We ran HSE06 on ThVO4 (I41/amd) and found that its calculated band gap is 2.49 eV.
When Ba2Ag2WTe5 (P1) is calculated with r²SCAN, the volume is 31.5 Å3/atom.
When MnRuCuAl2 (I4mm) is calculated with r²SCAN, the site magnetic moment (max.) is 3.81 Bohr magnetons, the μ_0M_s is 0.00 T, the abs((N_↑ − N_↓)/(N_↑ + N_↓)) at E_F is 0.00 % and the energetic preference for ferromagnetism over the lowest-lying alternative ordering is -53 meV per magnetic atom.
We ran r²SCAN on Ba4CoFeN4 (Pnma) and found that its total magnetic moment per atom is 0.00 μ_B/atom.
We ran r²SCAN on MnFeB(010) (Cmcm) and found that its γ_surf is 2.00 J/m^2.
When GaSi2 (Cmmm) is calculated with r²SCAN, the calculated band gap is 0.00 eV.
When Ir2WO6(10-10) (P321) is calculated with r²SCAN, the γ_surf is 1.91 J/m^2.
We ran r2SCAN+rVV10 on LiBiSe2 (R-3m) and found that its mass density is 6.51 g/cm^3, its formation energy with respect to competing phases is -21 meV/atom and its crystal binding energy relative to isolated atoms is 3.22 eV per atom.
We ran HSE06 on CaLaCu2O4 (Pmma) and found that its total magnetic moment per atom is 0.00 μ_B/atom.
When Li2Pt5Al(021) (Pbam) is calculated with r²SCAN, the work function φ is 4.41 eV.
When Mg5P2Te2 (P4_2/nmc) is calculated with r2SCAN+rVV10, the calculated min. direct gap is 2.25 eV.
We ran a learned potential, Reuss's bound at 300 K, on a structure that the potential relaxed and DFT didn't on MgAu (I4_1/amd) and found that its Reuss bulk modulus at 300 K from a machine-learning interatomic potential is 88.6 GPa.
When Cu3NiO4(O2) (C2/c) is calculated with r2SCAN+U, the site magnetic moment (max.) is 1.58 Bohr magnetons, the μ_0M_s is 0.00 T and the energetic preference for ferromagnetism over the lowest-lying alternative ordering is -36 meV per magnetic atom.
We ran r²SCAN on CsHgBi(100) (Cmcm) and found that its E_vac − E_VBM is 2.92 eV.
When Mg2HfV (P4/nmm) is calculated with r²SCAN, the formation energy per atom is 0.06 eV per atom.
When FeSn2Ge (P4_2/mnm) is calculated with r²SCAN, the total magnetic moment per atom is 0.64 μ_B/atom.